Calculated properties

Compound, System, Method, Remark, Areal density of N(film)–Ni(electrode) contacts [per nm²], Shortest N(film)–Ni(electrode) distance [angstrom], Average N(film)–Ni(electrode) contact distance [angstrom], Areal density of Al(film)–Ni(electrode) contacts [per nm²], Shortest Al(film)–Ni(electrode) distance [angstrom], Average Al(film)–Ni(electrode) contact distance [angstrom]
parallel-plate capacitor of wurtzite-type Al0.75Y0.25N(0001) with both Ni(111) plates grounded, "8 cation planes, ordered, zigzag minority-cation chains, fcc Ni matched to film, abrupt, single domain, P-head interface", r2SCAN+rVV10, not checked against measurements, 2.7, 2.15, 2.15, 18.8, 2.40, 2.60